Calculations on a neutral Se-on-Si antisite in ZrTiSi2Se2 (P4mm) (24-atom cell) with HSE06 hybrid DFT yield a theoretical energy gap between occupied and unoccupied states of 0.000 eV.